Computed values

PBEsol predicts that a nanosheet of Ga2AlIn3Se3Te3 has a formation energy from the elements of -0.36 eV/atom.
PBEsol gives the (010) surface of TaWSi4 (Cmmm) (8.0 Å film) a γ_surf of 2.43 J/m².